Ca2NiH4 in Cmmm by GGA-PBE => DOS near E_F (about ±0.4 eV) 0.298 states/eV per atom
PdAu2Ag2Sb in P-4m2 by GGA-PBE => DOS near E_F (about ±0.4 eV) 0.397 states/eV per atom
Fe in Fm-3m by r²SCAN (remark: doubtful) => DOS near E_F (about ±0.4 eV) 1.618 states/eV per atom
orthorhombic GeNi2Si in Pmm2, No. 25 by r²SCAN => DOS near E_F (about ±0.4 eV) 0.436 states/eV per atom
trigonal PtS2Se2Zr in P3m1, No. 156 by rev-vdW-DF2 => DOS near E_F (about ±0.4 eV) 0.141 states/eV per atom
trigonal SSeTa in P3m1, No. 156 by vdW-DF (remark: doubtful) => DOS near E_F (about ±0.4 eV) 0.645 states/eV per atom
tetragonal NbRu5Ti4 in P4/m, No. 83, substitutional Ta impurity at the Ti site, 1 in every 12 substituted by GGA-PBE => DOS near E_F (about ±0.4 eV) 0.511 states/eV per atom
orthorhombic HfNbO8Ti2 in Cmm2, No. 35, substitutional P impurity at the O site (site 2 of 4), 1 in every 16 substituted by GGA-PBEsol => DOS near E_F (about ±0.4 eV) 0.220 states/eV per atom, total spin moment per cell 0.004 μ_B, maximum site-projected spin moment 0.001 μ_B